Computed values

Crystal	Case	Theory	Result
reaction intermediate of NbCl5 + AlH3 → NbHCl4 + AlH2Cl (ligand exchange, gas phase)	on the singlet surface, new bonds made with the old ones still present	ωB97X-D3(BJ)	r(Al–Cl) for the bond made in the reaction 2.23 Å; Al-Cl Mayer bond order (bond formed by the reaction) 0.71
transition state of the gas-phase ligand exchange MoO2Cl2 + Al(N(CH3)2)3 → MoO2(N(CH3)2)Cl + Al(N(CH3)2)2Cl	singlet channel, step 1 out of 2	ωB97X-D3(BJ)	r(Al–Cl) for the bond made in the reaction 3.29 Å; Al-Cl Mayer bond order (bond formed by the reaction) 0.05
gaseous AlCl(OiPr)	name: chloro(isopropoxo)aluminium	ωB97X-D3(BJ)	interatomic distance d(Al-Cl) 2.119 Å; interatomic distance d(Al-O) 1.679 Å; bond angle ∠(Cl–Al–O) 121 °
transition state of the gas-phase ligand metathesis of SiH2Cl2 with AlH3 yielding SiH3Cl and AlH2Cl	on the singlet surface	ωB97X-D3(BJ)	r(Al–Cl) for the bond being formed 2.23 Å; BO_Mayer(Al–Cl) of the forming bond 0.71
reaction intermediate of MoOCl3 + AlH3 → MoH(O)Cl2 + AlH2Cl (ligand exchange, gas phase)	doublet, with both the old and the new bonds	ωB97X-D3(BJ)	r(Al–Cl) for the bond made in the reaction 2.25 Å; Al-Cl Mayer bond order (bond formed by the reaction) 0.67
gaseous [AlCl2(OiPr)]2	-	PBE0-D3(BJ)	d(Al-Cl), centre to ligand 2.098 Å; d(Al-O), centre to ligand 1.815 Å; intrinsic atomic orbital charge on the central Al 1.12 e; Bader charge of the central Al atom 2.49 e; r(M···M) between the two central atoms 2.739 Å
transition state of the gas-phase ligand metathesis of TaCl5 with Al(C2H5)3 yielding Ta(C2H5)Cl4 and Al(C2H5)2Cl	singlet channel, step 2 out of 2	ωB97X-D3(BJ)	r(Al–Cl) for the bond made in the reaction 2.19 Å; Al-Cl Mayer bond order (bond formed by the reaction) 0.83
the gas-phase ligand exchange GeCl4 + AlH(CH3)2 → GeHCl3 + Al(CH3)2Cl	-	ωB97X-D3(BJ)	length of the newly formed Al–Cl bond in the second product 2.11 Å; MBO of the newly formed Al–Cl bond in product 2 1.14; Hirshfeld charge at the Al center of the second product 0.58 e